{"compound": "Sc4SnO8", "space_group": "C2/m, monoclinic", "system": "keeping the Ga4SnO8 lattice", "method": "B3LYP", "calculated bandgap energy [eV]": 6.2}
{"compound": "manganese orthovanadate (Mn3V2O8)", "space_group": "P-1, triclinic", "method": "vdW-DF-cx", "calculated bandgap energy [eV]": 0.5}
{"compound": "RuCoAl", "space_group": "Cmcm, orthorhombic", "method": "HSE06", "calculated bandgap energy [eV]": 0.0}
{"compound": "MgPd3Pt2", "space_group": "P-3m1", "method": "PBEsol+SOC", "calculated bandgap energy [eV]": 0.0}
{"compound": "Pb4CdTe5", "space_group": "I4/m", "method": "HSE06", "calculated bandgap energy [eV]": 0.5}
{"compound": "CaMgTl2Cl6", "space_group": "R-3", "method": "HSE06", "calculated bandgap energy [eV]": 5.4}
{"compound": "CdSn2I6", "space_group": "C2/m", "system": "-0.5% uniaxial strain along [100]", "method": "HISS", "calculated bandgap energy [eV]": 2.4}
{"compound": "Sc2Pd3In2", "space_group": "R-3m, rhombohedral", "method": "N12", "calculated bandgap energy [eV]": 0.0}
{"compound": "ordered Sn0.25Si0.75", "space_group": "P-4m2, tetragonal", "system": "under uniaxial strain of +1.5% in the [100] direction", "method": "evGW0@r²SCAN", "calculated bandgap energy [eV]": 0.8}
{"compound": "BeCdO2", "space_group": "I-42d, tetragonal", "system": "under uniaxial strain of +2% in the [100] direction", "method": "HSE06", "calculated bandgap energy [eV]": 2.9}
{"compound": "Ga2AlBN4", "space_group": "P-42m, tetragonal", "method": "DD-r²SCANH", "calculated bandgap energy [eV]": 4.8}
{"compound": "thortveitite-type indium disilicate", "method": "HSE06", "calculated bandgap energy [eV]": 4.7}